Computed values

- amorphous In-Ga-Zn-O (In:Ga:Zn = 1:2:1), O atom (bonded to 3 In; 2.39 Å from the defect) at interstitial H (charge -1; as H on metal; nearest metals Ga at 1.7 Å, In at 2.1 Å, In at 2.4 Å, Zn at 2.8 Å and In at 3.0 Å): LAK on r²SCAN geometries (remark: such values missed their lab check; a learned potential made the glass; usually not the lowest form at this charge; includes a lasting rearrangement of the glass) C_Q(¹⁷O) 5.73 MHz
- Ga2O3 with an amorphous structure, O atom (bonded to 3 Ga; 3.35 Å from the defect) at an O vacancy (charge 0; the missing O was bonded to 3 Ga; nearest metals Ga at 1.5 Å, Ga at 1.6 Å, Ga at 2.5 Å, Ga at 3.3 Å and Ga at 3.3 Å): r²SCAN (remark: such values missed their lab check; a learned potential made the glass) C_Q(¹⁷O) 6.03 MHz, quadrupolar asymmetry 0.20
- amorphous In-Ga-Zn-O (In:Ga:Zn = 1:1:2), O atom (bonded to 1 In, 1 Ga and 1 Zn; 2.69 Å from the defect) at interstitial H (charge +1; as a hydroxyl; nearest metals Ga at 2.4 Å, Zn at 2.5 Å, Zn at 2.6 Å, Zn at 2.8 Å and Ga at 2.9 Å): HSE06 on r²SCAN geometries (remark: such values missed their lab check; a learned potential made the glass; the sign means little, as η is near 1) C_Q(¹⁷O) 3.84 MHz
- amorphous In-Ga-Zn oxide (In:Ga:Zn = 2:2:1), O atom (bonded to 1 In and 2 Ga; 3.74 Å from the defect) at interstitial H (charge -1; as H on metal; nearest metals Ga at 1.8 Å, In at 2.0 Å, In at 2.7 Å, In at 3.0 Å and Ga at 3.0 Å): LAK on r²SCAN geometries (remark: such values missed their lab check; a learned potential made the glass; usually not the lowest form at this charge) C_Q(¹⁷O) 5.33 MHz
- amorphous InGaZnO4 of low density (4.75 g/cm³), O atom (bonded to 3 In and 1 Ga; 3.56 Å from the defect) at interstitial H (charge +1; as a hydroxyl; nearest metals In at 2.8 Å, In at 2.8 Å, Ga at 2.8 Å, In at 2.9 Å and Ga at 2.9 Å): r²SCAN (remark: such values missed their lab check; a learned potential made the glass) C_Q(¹⁷O) -0.65 MHz, quadrupolar asymmetry 0.80
- amorphous In-Ga-Zn oxide (In:Ga:Zn = 4:2:3), O atom (bonded to 1 In and 2 Ga; 3.49 Å from the defect) at an O vacancy holding two H (charge +2; as one H on metal and a hydroxyl; the missing O was bonded to 2 In and 2 Ga; nearest metals Ga at 1.8 Å, Ga at 2.2 Å, In at 2.4 Å, In at 2.5 Å and Zn at 3.5 Å): LAK on r²SCAN geometries (remark: such values missed their lab check; a learned potential made the glass) C_Q(¹⁷O) 5.31 MHz
- amorphous In-Ga-Zn-O (In:Ga:Zn = 1:3:2), O atom (bonded to 1 In, 1 Ga and 1 Zn; 1.69 Å from the defect) at interstitial H (charge -1; as a hydroxyl; nearest metals Zn at 2.4 Å, In at 2.7 Å, Ga at 2.7 Å, Zn at 2.7 Å and In at 2.8 Å): r²SCAN (remark: such values missed their lab check; a learned potential made the glass; metals trap two of the electrons, and in HSE06 such forms are almost never as stable as charge +1; includes a lasting rearrangement of the glass; the sign means little, as η is near 1) C_Q(¹⁷O) 4.26 MHz, quadrupolar asymmetry 0.92
- amorphous In-Ga-Zn-O (In:Ga:Zn = 1:1:4), O atom (bonded to 1 Ga and 2 Zn; 2.46 Å from the defect) at interstitial H (charge -1; as H on metal; nearest metals Ga at 1.5 Å, Ga at 2.3 Å, Zn at 2.5 Å, Zn at 3.0 Å and Ga at 3.1 Å): HSE06 on r²SCAN geometries (remark: such values missed their lab check; a learned potential made the glass; usually not the lowest form at this charge; the sign means little, as η is near 1) C_Q(¹⁷O) 3.90 MHz
- amorphous In-Zn oxide (In:Zn = 1:5), O atom (bonded to 2 In and 2 Zn; 2.74 Å from the defect) at an O vacancy (charge +2; the missing O was bonded to 3 In and 2 Zn; nearest metals In at 2.5 Å, In at 2.5 Å, Zn at 2.5 Å, In at 2.6 Å and Zn at 2.7 Å): r²SCAN (remark: such values missed their lab check; a learned potential made the glass) C_Q(¹⁷O) 3.92 MHz, quadrupolar asymmetry 0.34
- In2O3 with an amorphous structure, O atom (bonded to 3 In; 3.82 Å from the defect) at an O vacancy (charge +2; the missing O was bonded to 4 In; nearest metals In at 2.5 Å, In at 2.6 Å, In at 2.6 Å, In at 2.8 Å and In at 3.3 Å): HSE06 on r²SCAN geometries (remark: such values missed their lab check; a learned potential made the glass) C_Q(¹⁷O) -2.23 MHz
- amorphous In-Ga-Zn-O (In:Ga:Zn = 10:1:1), O atom (bonded to 3 In and 1 Zn at 2.01 to 2.26 Å), pristine, quenched model 4: r²SCAN (remark: such values missed their lab check; a learned potential made the glass) C_Q(¹⁷O) -2.71 MHz, quadrupolar asymmetry 0.31
- amorphous In-Ga-Zn-O (In:Ga:Zn = 2:1:1), O atom (bonded to 2 In, 1 Ga and 1 Zn at 1.83 to 2.27 Å), pristine, quenched model 3: r²SCAN (remark: such values missed their lab check; a learned potential made the glass) C_Q(¹⁷O) 2.28 MHz, quadrupolar asymmetry 0.73
- amorphous InGaO_x (In/Ga = 3/1), O atom (bonded to 2 In and 1 Ga; 1.65 Å from the defect) at interstitial H (charge -1; as a hydroxyl; nearest metals In at 2.6 Å, In at 2.6 Å, In at 2.7 Å, Ga at 2.8 Å and Ga at 2.9 Å): LAK on r²SCAN geometries (remark: such values missed their lab check; a learned potential made the glass; it may ionize in a larger cell; metals trap two of the electrons, and in HSE06 such forms are almost never as stable as charge +1) C_Q(¹⁷O) 3.17 MHz
- amorphous In-Ga-Zn oxide (In:Ga:Zn = 4:1:1), O atom (bonded to 3 In and 1 Zn; 3.67 Å from the defect) at interstitial H (charge -1; as a hydroxyl; nearest metals In at 2.4 Å, Zn at 2.6 Å, In at 2.8 Å, In at 2.8 Å and In at 3.1 Å): r²SCAN (remark: such values missed their lab check; a learned potential made the glass; metals trap two of the electrons, and in HSE06 such forms are almost never as stable as charge +1; includes a lasting rearrangement of the glass) C_Q(¹⁷O) 4.05 MHz, quadrupolar asymmetry 0.28
- amorphous In-Ga-Zn-O (In:Ga:Zn = 3:1:2), O atom (bonded to 1 In and 3 Zn at 2.00 to 2.10 Å), pristine, quenched model 3: LAK on r²SCAN geometries (remark: such values missed their lab check; a learned potential made the glass) C_Q(¹⁷O) -2.46 MHz
- amorphous In-Ga-Zn-O (In:Ga:Zn = 3:1:1), O atom (bonded to 4 In; 3.86 Å from the defect) at an O vacancy (charge +2; the missing O was bonded to 3 In; nearest metals In at 2.2 Å, In at 2.2 Å, In at 2.7 Å, In at 3.4 Å and In at 3.6 Å): HSE06 on r²SCAN geometries (remark: such values missed their lab check; a learned potential made the glass; includes a lasting rearrangement of the glass) C_Q(¹⁷O) 1.77 MHz
- amorphous In-Ga oxide (In:Ga = 1:5), O atom (bonded to 2 Ga; to 3 Ga without the defect; 2.75 Å from the defect) at an O vacancy (charge 0; the missing O was bonded to 2 In and 2 Ga; nearest metals In at 2.0 Å, In at 2.0 Å, Ga at 2.1 Å, Ga at 2.5 Å and Ga at 3.1 Å): HSE06 on r²SCAN geometries (remark: such values missed their lab check; a learned potential made the glass) C_Q(¹⁷O) 5.43 MHz
- amorphous In-Ga-Zn oxide (In:Ga:Zn = 5:1:6), O atom (bonded to 1 In and 2 Zn; 3.17 Å from the defect) at an O vacancy (charge 0; the missing O was bonded to 3 In and 1 Zn; nearest metals In at 1.5 Å, Zn at 1.8 Å, In at 2.3 Å, In at 2.9 Å and Zn at 3.3 Å): LAK on r²SCAN geometries (remark: such values missed their lab check; a learned potential made the glass) C_Q(¹⁷O) -3.14 MHz
- amorphous InGaO_x (In/Ga = 1/1), O atom (bonded to 2 In and 2 Ga; 2.73 Å from the defect) at an O vacancy holding one H (charge -1; as H on metal; the missing O was bonded to 3 In and 1 Ga; nearest metals In at 2.0 Å, Ga at 2.1 Å, In at 2.2 Å, In at 2.4 Å and Ga at 3.2 Å): HSE06 on r²SCAN geometries (remark: such values missed their lab check; a learned potential made the glass; it may ionize in a larger cell; metals trap two of the electrons, and in HSE06 such forms are almost never as stable as charge +1) C_Q(¹⁷O) -1.89 MHz
- amorphous InZnO_x (In/Zn = 5/1), O atom (bonded to 3 In; 2.82 Å from the defect) at an O vacancy (charge +2; the missing O was bonded to 3 In; nearest metals In at 2.0 Å, In at 2.3 Å, In at 2.7 Å, In at 3.2 Å and In at 3.3 Å): r²SCAN (remark: such values missed their lab check; a learned potential made the glass; the sign means little, as η is near 1) C_Q(¹⁷O) -2.65 MHz, quadrupolar asymmetry 0.99
- amorphous In-Ga-Zn-O (In:Ga:Zn = 3:2:1), O atom (bonded to 2 In and 1 Ga; to 3 In and 1 Ga without the defect; 2.27 Å from the defect) at an O vacancy (charge +2; the missing O was bonded to 2 In and 2 Ga; nearest metals In at 2.2 Å, Ga at 2.2 Å, Ga at 2.3 Å, In at 2.4 Å and In at 3.0 Å): r²SCAN (remark: such values missed their lab check; a learned potential made the glass; includes a lasting rearrangement of the glass) C_Q(¹⁷O) 3.99 MHz, quadrupolar asymmetry 0.55
- amorphous In-Ga-Zn-O (In:Ga:Zn = 5:1:3), O atom (bonded to 2 In and 1 Ga at 1.82 to 2.20 Å), pristine, quenched model 2: r²SCAN (remark: such values missed their lab check; a learned potential made the glass; the sign means little, as η is near 1) C_Q(¹⁷O) -4.55 MHz, quadrupolar asymmetry 0.92
- amorphous GaZnO_x (Ga/Zn = 1/2), O atom (bonded to 4 Zn; 3.59 Å from the defect) at an O vacancy holding two H (charge +2; as one H on metal and a hydroxyl; the missing O was bonded to 1 Ga and 3 Zn; nearest metals Ga at 1.9 Å, Zn at 1.9 Å, Zn at 2.1 Å, Zn at 2.8 Å and Zn at 3.3 Å): LAK on r²SCAN geometries (remark: such values missed their lab check; a learned potential made the glass) C_Q(¹⁷O) 1.75 MHz
- amorphous GaZnO_x (Ga/Zn = 1/1), O atom (bonded to 2 Ga and 1 Zn at 1.84 to 1.98 Å), pristine, quenched model 2: r²SCAN with semicore states (remark: such values missed their lab check; a learned potential made the glass) C_Q(¹⁷O) 4.51 MHz